Simulation summary

When tetragonal TiNi5Al2 in I4/mmm is calculated with DFT (r2SCAN), the ωp is 3.26 eV, the root-mean-square Fermi velocity is 3.69 ×10⁵ m/s, the ρλ is 19.5 ×10⁻¹⁶ Ω m², the smallest principal plasma frequency is 2.81 eV, the Drude plasma energy (maximum over directions) is 3.45 eV and the resistivity scaling figure of merit ρλ for the best axis is 17.2 ×10⁻¹⁶ Ω m².

We ran DFT (r2SCAN) on hexagonal Cr4CP2 in P-62m and found that its average Bader charge of Cr is 1.01 e, its average Bader charge of C is -1.59 e and its average Bader charge of P is -1.23 e.

When monoclinic LuRuGa2 in P21/m is calculated with DFT (r2SCAN), the Lu 5d PDOS per atom integrated over occupied states is 2.1, the Lu 5d-band center vs. EF (occupied states) is -2.76 eV, the Lu 4f PDOS per atom integrated over occupied states is 14, the Lu 4f-band center vs. EF (occupied states) is -4.72 eV, the Ru 4d PDOS per atom integrated over occupied states is 7.5 and the Ru 4d-band center vs. EF (occupied states) is -2.15 eV.

When Ba3Rh4In2 in C2/m is calculated with DFT (r2SCAN), the unscreened Drude plasma energy is 2.54 eV, the minimum unscreened ħω_p over polarizations is 1.71 eV, the lowest volume plasmon energy Ep is 9.78 eV, the solar absorptance αs (opaque) is 46 %, the luminous transmittance of a 10 nm thick film is 30 % and the hyperbolic spectral bandwidth Δ(ħω) is 0.00 eV.

We ran DFT (r2SCAN) on monoclinic Ag5Al2 in C2/c and found that its E_form is -0.04 eV atom⁻¹.

When orthorhombic LaY2TaO7 in Cmcm is calculated with DFT (r2SCAN), the compression modulus is 167 GPa.

We ran r²SCAN+rVV10 on monoclinic CdZn2PBr3 in Pm and found that its energy separation ΔE to the next valence band is 0.25 eV.

We ran DFT (r2SCAN) on orthorhombic PdPt14Al in Amm2 and found that its 4d-projected local density of states at the Fermi level per eV per palladium atom is 1.36, its 5d-projected local density of states at the Fermi level per eV per platinum atom is 1.56 and its 3p-projected local density of states at the Fermi level per eV per aluminum atom is 0.15.

When tetragonal Y2MgFe2 in P4/mbm is calculated with DFT (r2SCAN), the C_abs/V of a small sphere in water (400–700 nm) is 18 μm²/μm³ and the C_abs/V of a small sphere in water (700–1350 nm) is 5.2 μm²/μm³.

We ran DFT (r2SCAN) on Zr3Au4Ge2 in P-62m and found that its average interband ε₂ between 800 and 2500 nm is 23.

When C10H4AgN2S8 in Pnnm is calculated with r²SCAN+rVV10, the luminous transmittance of a 10 nm thick film is 92 %, the hyperbolic spectral bandwidth Δ(ħω) is 0.29 eV and the average interband ε₂ between 800 and 2500 nm is 2.4.

When orthorhombic Eu(TeO3)Cl in Pnma is calculated with DFT (r2SCAN), the saturation magnetization is 0.57 T.

When triclinic K3AlAs2 in P-1 is calculated with r²SCAN+rVV10, the electron m* at 13° relative to [1−1−1] is 0.26 m_e, the CB effective mass me* at 19° from the a* direction is 0.27 m_e and the effective mass of electrons at an angle of 21° to the crystallographic b axis is 0.28 m_e.

When monoclinic Na2TbTmSe4 in P2/m is calculated with hybrid DFT (HSE06) (remark: 4f levels left out), the calculated minimum direct energy gap is 2.62 eV.

We ran DFT (r2SCAN) on tetragonal lutetium tantalate in I41/a and found that its energy above the convex hull is 14 meV/atom, its cohesive energy is 7.45 eV atom⁻¹, its crystal density is 9.80 g/cm³ and its E_form (SOC) is -3.506 eV atom⁻¹. Experiment gives LuTaO4 (phase not stated) a density of 9.75 g/cm³.

When orthorhombic Sm3ReO7 in Amm2 is calculated with DFT (r2SCAN), the valence-band separation Ev1 − Ev2 within the VBM spin channel is 0.08 eV.

We ran DFT (r2SCAN) on tetragonal Mn2FeRu in P4mm and found that its total magnetic moment per atom is 0.81 μB/atom.

When olivine MgCoSiO4 is calculated with hybrid DFT (HSE06), the calculated minimum direct energy gap is 4.55 eV.

We ran r²SCAN+rVV10 on monoclinic CuGeTe4 in C2/m and found that its ⟨V_Bader⟩(Cu) is 14.0 Å³, its ⟨V_Bader⟩(Ge) is 18.5 Å³ and its ⟨V_Bader⟩(Te) is 29.6 Å³.

We ran DFT (r2SCAN) on tetragonal ScHf2Pd3 in P4/mmm and found that its hyperbolic spectral bandwidth Δ(ħω) is 0.00 eV and its average interband ε₂ between 800 and 2500 nm is 23.

When RbNpSn2Br8 in P2/m is calculated with r²SCAN+rVV10, the effective mass of electrons along the crystallographic b axis is 1.0 m_e, the effective electron mass at 20° to the c direction is 3.7 m_e and the CB effective mass me* at 20° from the a* direction is 12 m_e.

We ran DFT (r2SCAN) on K2Pb2Ti2O7 in P-3 and found that its Ti 3d PDOS per atom integrated over occupied states is 2.1, its occupied Ti 3d band centre relative to the VBM is -2.52 eV, its O 2p PDOS per atom integrated over occupied states is 4.9 and its occupied O 2p band centre relative to the VBM is -1.84 eV.

When monoclinic MoZn in P21/m is calculated with DFT (r2SCAN), the imaginary dielectric function ε2 (interband only) at 0.5 eV is 51, the imaginary dielectric function ε2 (interband only) at 0.75 eV is 46, the imaginary dielectric function ε2 (interband only) at 1 eV is 35, the imaginary dielectric function ε2 (interband only) at 1.25 eV is 29, the imaginary dielectric function ε2 (interband only) at 1.5 eV is 27 and the imaginary dielectric function ε2 (interband only) at 2 eV is 28.

We ran DFT (r2SCAN) on Mg6Ir2Pd in P-3m1 and found that its second-order elastic constant C11 is 174 GPa, its second-order elastic constant C12 is 74.5 GPa, its second-order elastic constant C13 is 40.2 GPa, its second-order elastic constant C33 is 178 GPa, its second-order elastic constant C44 is 38.9 GPa and its second-order elastic constant C14 is -18.3 GPa.

When tetragonal Pd6AgSn in P4/mmm is calculated with DFT (r2SCAN), the C_abs/V of a small sphere in water (400–700 nm) is 19 μm²/μm³ and the C_abs/V of a small sphere in water (700–1350 nm) is 5.2 μm²/μm³.

When orthorhombic Ti2O3F in Pnnm is calculated with r²SCAN+U, the Ti 3d PDOS per atom integrated over occupied states is 2.0, the occupied Ti 3d band centre relative to the VBM is -4.85 eV, the O 2p PDOS per atom integrated over occupied states is 4.9, the occupied O 2p band centre relative to the VBM is -5.04 eV, the F 2p PDOS per atom integrated over occupied states is 5.6 and the occupied F 2p band centre relative to the VBM is -6.13 eV.

When monoclinic Zn2CrF6 in P21/c is calculated with r²SCAN+U, the electron density-of-states effective mass is 0.39 m_e, the effective conduction band density of states (300 K) is 6.2e+18 cm^-3, the energy distance to the next-lowest conduction band with the same spin orientation is 1.06 eV, the exchange splitting between the conduction band minima of the two spin channels is 0.07 eV, the effective mass of a hole (m*h) is 28 m_e and the hole DOS effective mass is 15 m_e.

When γ-tungsten oxide (W18O49) is calculated with hybrid DFT (HSE06), the calculated electronic band gap is 0.00 eV.

When monoclinic Tl2Y2TiS6 in C2/m is calculated with r²SCAN+rVV10, the EFG Vzz (Tl) is -9.14 ×10²¹ V/m², the EFG asymmetry parameter η at the Tl site is 0.07, the EFG Vzz (Y) is 1.93 ×10²¹ V/m², the EFG asymmetry parameter η at the Y site is 0.05, the EFG Vzz (Ti) is -0.71 ×10²¹ V/m² and the EFG asymmetry parameter η at the Ti site is 0.49.

When YNi2Ge in Pnma is calculated with DFT (r2SCAN), the real part of the relative permittivity at 633 nm is -2.8 and the ε2 at 633 nm is 23.

We ran DFT (r2SCAN) on Fr2NaYF6 in Fm-3m and found that its electron effective mass is 0.40 m_e.

We ran r²SCAN+SOC on triclinic RbSnS3 in P-1 and found that its VB spin splitting is 0.00 meV, its valence-band spin-splitting constant is 0.00 eV Å, its conduction-band spin splitting is 0.00 meV and its SOC-induced spin-splitting parameter α (conduction band) is 0.00 eV Å.